Calculated properties

Within r2SCAN meta-GGA, La2Ni2Au3 [No. 12] is found to have an avg. NN distance at the Ni site (10 neighbors) of 2.856 Å.
Zr2CoNiSi2 [C2/m] was studied in r2SCAN meta-GGA, where its avg. NN distance at the Ni site (10 neighbors) equals 2.636 Å.